Ag2InSbO6 [Fmmm]
functional: r2SCAN+rVV10
volumetric mass density: 7.05 g/cm³
energy relative to competing phases: 186 meV/atom
cohesive energy (E_coh): 3.85 eV/atom

La12TiCo6 [Cm]
functional: DFT-r2SCAN
volumetric mass density: 6.55 g/cm³
energy relative to competing phases: 154 meV/atom
cohesive energy (E_coh): 4.16 eV/atom
total density of states (TDOS) at EF: 0.84 per eV per atom

LiSr3OsO6 [C2/c]
functional: DFT-r2SCAN
volumetric mass density: 5.72 g/cm³
energy relative to competing phases: 110 meV/atom
cohesive energy (E_coh): 5.28 eV/atom

ScHf2N [P21/m]
functional: DFT-r2SCAN
formation energy per atom: -1.0 eV/atom

LaFeCoP2 [I-4m2]
functional: DFT-PBEsol
rigidity modulus: 84 GPa
E: 209 GPa

Zr2N2Te [P63/mmc], (10-10) facet
functional: r2SCAN+rVV10
E_vac − EF: 4.5 eV

Zr2SiN4 [Pnma]
functional: DFT-r2SCAN
formation energy per atom: -1.6 eV/atom

CsFeMoO5 [P3121]
functional: DFT-r2SCAN
computed VBM–CBM gap: 2.5 eV

PtTiTe3 [R3m]
functional: r2SCAN+rVV10
remark: the magnetic order is undecided
max. atomic moment: 0.58 μ_B
μ_0M_s: 0.01 T
magnitude of the spin polarisation of the Fermi-level density of states: 14 %
energy advantage of parallel spin alignment over the best alternative arrangement: -2.5 meV per magnetic atom

CaCuSnS2 [Pm], no spin
functional: DFT-r2SCAN
formation energy per atom: -1.1 eV/atom

CoPd3S4 [P42/m], double counting: fixed, bands: pbesol, kelvin: 600
functional: PBEsol+DMFT at 600 K with a fixed double counting, paramagnetic
paramagnetic DMFT band gap: 0.3 eV
max. long-lived local moment mz (DMFT, PM phase): 1.09 μ_B
max. local √⟨m_z²⟩ (DMFT): 1.48 μ_B

Ca6Nb5S16 [Cm], no spin
functional: DFT-r2SCAN
formation energy per atom: -1.7 eV/atom